Task: estimate the PET-MAD-S 1.6 (machine-learned potential) result for a neutral Pt-on-Si antisite in CaPt2GeSi (P4/nmm) (30-atom cell, from the pure elements).
Answer: E_form 1.35 eV

Q: What does SevenNet-l3i5 (machine-learned potential) give for a neutral vacant Se site (VSe) (3-fold site) in Chevrel phase Mo6PuSe8 (30-atom simulation cell, with respect to the elemental phases)?
A: The E_form is 2.20 eV.

Q: What does r²SCAN give for neutral W on the Ti site (WTi) (6-fold site) in W2Ti2C3 (R3m) (28-atom simulation cell, with respect to the elemental phases)?
A: The E_form is 1.66 eV.

Q: What does GGA-PBEsol give for a neutral vacant Se site (VSe) (next to 6 Pb) in Sn2Pb3S3Se2 (Cm) (30-atom simulation cell, with respect to the elemental phases)?
A: The E_form is 2.04 eV.

Task: estimate the r²SCAN result for a neutral Rh vacancy (next to 6 Ga, 6 Rh and 2 Sc) in ScRh6Ga5 (C2/m) (36-atom cell, from the pure elements).
Answer: E_form 1.40 eV

Q: What does r²SCAN give for a neutral vacant Ag site (VAg) in AgYCaS3 (P21/m) (24-atom simulation cell, with respect to the elemental phases)?
A: The E_form is 0.74 eV.

Q: What does SCAN+rVV10 give for a neutral Ge vacancy in Ag2In2GeSe6 (Cc) (44-atom cell, from the pure elements) (remark: doubtful: it includes the strain energy of another functional's geometry)?
A: The E_form is 2.53 eV.

Q: What does MACE-MPA-0 (machine-learned potential) give for a neutral interstitial H atom (H_i) in Co4ZrHf2Si4 (Immm) (33-atom simulation cell, with respect to the elemental phases)?
A: The E_form is 0.10 eV.